Computed values

crystal & symmetry & case & theory & E_vac − E_F [eV] \\
\hline
(112) orthorhombic CaMgPd surface & Pnma, No. 62 & - & DFT (r2SCAN) & 3.36 \\
(100) monoclinic Y2Rh2Si surface & C2/c, No. 15 & - & DFT (r2SCAN) & 3.30 \\
(20-1) monoclinic V5S8 surface & C2/m, No. 12 & - & DFT (r2SCAN) & 5.45 \\
(001) tetragonal NaTa6C6 surface & I4/mmm, No. 139 & - & DFT (r2SCAN) & 2.64 \\
(10-14) rhombohedral Pt2AgCd surface & R-3m, No. 166 & - & r2SCAN+rVV10 & 4.71 \\
(221) tetragonal TaRh2Pt surface & P4/mmm, No. 123 & - & DFT (r2SCAN) & 4.64 \\
(011) MnP-type PdSi surface & - & - & r2SCAN+rVV10 & 4.86 \\
(10-1) monoclinic Zr2Se3 surface & C2/m, No. 12 & - & DFT (r2SCAN) & 4.01 \\
(210) cubic V3Ni surface & Pm-3n, No. 223 & - & DFT (r2SCAN) & 4.24 \\
(151) orthorhombic TiVB3 surface & Cmcm, No. 63 & - & DFT-PBEsol & 4.29 \\
(100) monoclinic Rh2IrS4 surface & C2/m, No. 12 & - & r2SCAN+rVV10 & 5.78 \\
Pt3In3Sn4 & Im-3m & (110) surface & DFT (r2SCAN) & 4.12 \\
(021) orthorhombic Y3Ni4 surface & Cmcm, No. 63 & - & DFT (r2SCAN) & 2.97 \\
(0001) hexagonal K2Au surface & P6_3/mmc, No. 194 & - & r2SCAN+rVV10 & 2.58 \\
(01-18) rhombohedral Au2AlO2 surface & R-3m, No. 166 & - & DFT (r2SCAN) & 5.78 \\
La3InB & Pm-3m & (110) surface & DFT (r2SCAN) & 2.26 \\